Simulation summary

According to mBEEF, Ta substituting for Ca in CaIn2Bi2 in P63/mmc (1 in 6) (remark: doubtful: the moment doesn't fit the electron count, so bands are partly filled on this k-mesh) has a net spin moment of the cell of 1.245 μB and a largest spin moment on one atom of 0.851 μB.
At the r2SCAN level, a neutral O vacancy (3-fold site) in NiVO4 in C2/c (36-atom cell) shows a net spin moment of the cell of 7.999 μB and a largest spin moment on one atom of 1.329 μB.
At the r2SCAN+D3(BJ)-ATM level, a neutral indium monovacancy (site 6 of 8) in ordered InAs0.375Sb0.625 in R3m (simulation box of 48 atoms) (remark: doubtful) shows a net spin moment of the cell of 0.377 μB and a largest spin moment on one atom of 0.060 μB.
According to rVV10, niobium at the tin position (site 1 of 3) in ZrSn3S8 in P3m1 (1 of 9 replaced) (remark: doubtful) has a net spin moment of the cell of 0.249 μB and a largest spin moment on one atom of 0.072 μB.
According to TPSS, iron at the scandium position in Sc4C3 in I-43d (1 of 16 replaced) has a net spin moment of the cell of 3.074 μB and a largest spin moment on one atom of 2.050 μB.
At the PBEsol level, titanium at the iridium position in K2NaIrH6 in Fm-3m (1 of 4 replaced) shows a net spin moment of the cell of 1 μB and a largest spin moment on one atom of 0.616 μB.
According to HLE17, B substituting for C in HgFeC4N4S4 in I-4 (25% B) has a net spin moment of the cell of 4.996 μB and a largest spin moment on one atom of 3.784 μB.
According to r2SCAN+rVV10, cadmium at the indium position in ZnInNO in Pmc2_1 (1 of 8 replaced) (remark: doubtful: the moment doesn't fit the electron count, so bands are partly filled on this k-mesh) has a net spin moment of the cell of 0.754 μB and a largest spin moment on one atom of 0.168 μB.
At the LDA level, a neutral cadmium monovacancy (site 3 of 3) in CsLiCd3O4 in Cm (simulation box of 27 atoms) shows a net spin moment of the cell of 1.999 μB and a largest spin moment on one atom of 0.293 μB.
According to r2SCAN+rVV10, a neutral gallium monovacancy (site 2 of 6) in Ga6Al2N5P3 in Pm (simulation box of 32 atoms) (remark: doubtful: the moment doesn't fit the electron count, so bands are partly filled on this k-mesh) has a net spin moment of the cell of 1.52 μB and a largest spin moment on one atom of 0.419 μB.
At the r2SCAN level, aluminum at the silicon position in β-Si3N4 (1 of 12 replaced) (remark: doubtful: the moment doesn't fit the electron count, so bands are partly filled on this k-mesh) shows a net spin moment of the cell of 0.777 μB and a largest spin moment on one atom of 0.171 μB.
According to r2SCAN, a neutral sulfur monovacancy (site 2 of 2) in ordered PbS0.75Se0.25 in R-3m (simulation box of 32 atoms) has a net spin moment of the cell of 0.000 μB and a largest spin moment on one atom of 0.000 μB.
At the BEEF-vdW level, lead at the aluminum position (site 5 of 8) in ordered AlAs0.875Sb0.125 in Cm (1 of 16 replaced) (remark: doubtful) shows a net spin moment of the cell of 0.333 μB and a largest spin moment on one atom of 0.036 μB.
At the PBEsol level, a neutral strontium monovacancy in Sr3GeO5 in P-43m (simulation box of 36 atoms) shows a net spin moment of the cell of 2 μB and a largest spin moment on one atom of 0.597 μB.
At the r2SCANh level, Ta substituting for Hf in tetragonal SrHfO3 in I4/mcm (12.5% Ta) (remark: doubtful) shows a net spin moment of the cell of 0.500 μB and a largest spin moment on one atom of 0.268 μB.
At the r2SCAN+D3(BJ) level, a neutral Au vacancy (site 1 of 2) in AuAsS4 in P-1 (36-atom cell) shows a net spin moment of the cell of 1 μB and a largest spin moment on one atom of 0.231 μB.